First-principles data

triclinic NiSe6Br2 (No. 2) | r²SCAN+rVV10 | crystal density: 4.921 g/cm3 | avg. NN distance rNN: 2.313 Å | lattice constant a: 4.319 Å | lattice parameter b: 7.547 Å | c: 7.989 Å | ⟨dNN⟩ (Ni site, 4-fold coordination): 2.305 Å